Calculated properties

At the DD-r²SCAN level, N on O's site next to Si on In's site in bixbyite In2O3 (space group Ia-3) (in its lowest form at each charge) (remark: the supercell may bias an open shell's anisotropy; not checked against measurements) shows a minimum dE_f/dε over defect orientations for biaxial tensile strain in the (001) plane, q = +3, EF at the VBM of -68 meV/%, a maximum dE_f/dε over defect orientations for biaxial tensile strain in the (001) plane, q = +3, EF at the VBM of 121 meV/%, a dE_f/dε for uniaxial stress ∥ [110] (ε > 0 in tension, q = +3, EF = E_VBM, min. over orientations) of -67 meV/% and a max ∂E_form/∂ε for [110] uniaxial stress, tension positive, maximum taken over orientations, charge state q = +3, εF = VBM of 74 meV/%.
At the DD-r²SCAN level, a complex of a Zr substitutional on Al and a Hf substitutional on Al in alpha-Al2O3 (lowest-energy configuration for each charge state) (remark: the supercell may bias an open shell's anisotropy; not checked against measurements) shows a formation energy shift per percent of tensile biaxial (001) strain, q = +1, at EF = EV of -618 meV/% and a formation energy change per unit tensile strain under [100] uniaxial stress, q = +1, EF at the valence band maximum of -218 meV/%.
According to HSE06, a Sc substitutional on Ge in tetragonal GeO2 (lowest-energy configuration for each charge state) (remark: the supercell may bias an open shell's anisotropy; not checked against measurements) has a strain derivative of the formation energy in charge state 0 under tensile biaxial strain in the (001) plane of -160 meV/% and a ∂E_form/∂ε for [100] uniaxial loading with free lateral relaxation, tensile strain positive, charge 0 of -44 meV/%.
According to HSE06, a complex of a Ta substitutional on Hf and a Sc substitutional on Hf in monoclinic HfO2 (lowest-energy configuration for each charge state) (remark: the supercell may bias an open shell's anisotropy; not checked against measurements) has a formation energy shift per percent of tensile biaxial (001) strain, q = -1, at EF = EV of 5 meV/% and a formation energy change per unit tensile strain under [100] uniaxial stress, q = -1, EF at the valence band maximum of -36 meV/%.
According to HSE06, a complex of a Mg substitutional on Ga and a Hf substitutional on Ga in β-Ga2O3 (space group C2/m, monoclinic) (lowest-energy configuration for each charge state) (remark: the supercell may bias an open shell's anisotropy; not checked against measurements) has a formation energy shift per percent of tensile biaxial (001) strain, q = +1, at EF = EV of -182 meV/% and a formation energy change per unit tensile strain under [100] uniaxial stress, q = +1, EF at the valence band maximum of -40 meV/%.
At the DD-r²SCAN level, B on Mg's site next to Na on Mg's site in MgO (space group Fm-3m) (in its lowest form at each charge) (remark: the supercell may bias an open shell's anisotropy; not checked against measurements) shows a minimum dE_f/dε over defect orientations for biaxial tensile strain in the (001) plane, q = -1, EF at the VBM of -104 meV/%, a maximum dE_f/dε over defect orientations for biaxial tensile strain in the (001) plane, q = -1, EF at the VBM of -95 meV/%, a dE_f/dε for uniaxial stress ∥ [110] (ε > 0 in tension, q = -1, EF = E_VBM, min. over orientations) of -90 meV/% and a max ∂E_form/∂ε for [110] uniaxial stress, tension positive, maximum taken over orientations, charge state q = -1, εF = VBM of 1 meV/%.
According to DD-r²SCAN, a complex of a Zr substitutional on Y and a Ge substitutional on Y in bixbyite Y2O3 (lowest-energy configuration for each charge state) (remark: the supercell may bias an open shell's anisotropy; not checked against measurements) has a minimum dE_f/dε over defect orientations for biaxial tensile strain in the (001) plane, q = -1, EF at the VBM of -76 meV/%, a maximum dE_f/dε over defect orientations for biaxial tensile strain in the (001) plane, q = -1, EF at the VBM of 53 meV/%, a dE_f/dε for uniaxial stress ∥ [110] (ε > 0 in tension, q = -1, EF = E_VBM, min. over orientations) of -56 meV/% and a max ∂E_form/∂ε for [110] uniaxial stress, tension positive, maximum taken over orientations, charge state q = -1, εF = VBM of 69 meV/%.
According to DD-r²SCAN, a complex of a Ta substitutional on Zr and a Sc substitutional on Zr in m-ZrO2 (lowest-energy configuration for each charge state) (remark: the supercell may bias an open shell's anisotropy; not checked against measurements) has a formation energy shift per percent of tensile biaxial (001) strain, q = +1, at EF = EV of 92 meV/% and a formation energy change per unit tensile strain under [100] uniaxial stress, q = +1, EF at the valence band maximum of 51 meV/%.
At the DD-r²SCAN level, a Ni substitutional on Hf in tetragonal HfSiO4 (space group I41/amd, tetragonal) (lowest-energy configuration for each charge state) (remark: the supercell may bias an open shell's anisotropy; not checked against measurements) shows a formation energy shift per percent of tensile biaxial (001) strain, q = -2, at EF = EV of 36 meV/%, a dE_f/dε for uniaxial stress ∥ [100] (ε > 0 in tension, q = -2, EF = E_VBM, min. over orientations) of 16 meV/% and a max ∂E_form/∂ε for [100] uniaxial stress, tension positive, maximum taken over orientations, charge state q = -2, εF = VBM of 18 meV/%.